Task: estimate the r2SCAN result for MgPb5 [P63/mmc].
Answer: D$_{calc}$ 9.72 g cm⁻³, formation energy with respect to competing phases 106 meV/atom, energy of cohesion 2.57 eV atom⁻¹ and electronic DOS g(E$_F$) 0.44 per eV per atom

Task: estimate the r²SCAN+rVV10 result for monoclinic TlSbTeSe [P2$_1$/m].
Answer: D$_{calc}$ 7.28 g cm⁻³, formation energy with respect to competing phases 29 meV/atom and energy of cohesion 2.88 eV atom⁻¹

Q: What does r2SCAN give for NaLiBa2H6 [R-3m]?
A: The D$_{calc}$ is 3.69 g cm⁻³, the formation energy with respect to competing phases is 31 meV/atom and the energy of cohesion is 2.61 eV atom⁻¹.

Q: What does r2SCAN give for rhombohedral Ce$_2$GdAs$_2$ [R$\bar{3}$m]?
A: The D$_{calc}$ is 6.56 g cm⁻³, the energy of cohesion is 4.79 eV atom⁻¹ and the electronic DOS g(E$_F$) is 2.71 per eV per atom.

Q: What does r2SCAN give for tetragonal CoV$_2$O$_6$ [P4$_2$/mnm]?
A: The D$_{calc}$ is 5.11 g cm⁻³, the formation energy with respect to competing phases is 62 meV/atom, the energy of cohesion is 5.64 eV atom⁻¹ and the electronic DOS g(E$_F$) is 0.25 per eV per atom.

Q: What does r2SCAN give for tetragonal BaTiO$_3$ [P4mm]?
A: The D$_{calc}$ is 5.97 g cm⁻³, the formation energy with respect to competing phases is -39 meV/atom and the energy of cohesion is 6.46 eV atom⁻¹.
When BaTiO3 (P4mm) is measured, the density is 6.02 g/cm³ (300 K).

Task: estimate the r2SCAN result for cubic YNi [Pm$\bar{3}$m].
Answer: D$_{calc}$ 6.41 g cm⁻³, formation energy with respect to competing phases 62 meV/atom, energy of cohesion 4.70 eV atom⁻¹ and electronic DOS g(E$_F$) 0.65 per eV per atom

Task: estimate the r2SCAN result for monoclinic BaPaOF$_5$ [C2].
Answer: D$_{calc}$ 6.76 g cm⁻³ and energy of cohesion 6.03 eV atom⁻¹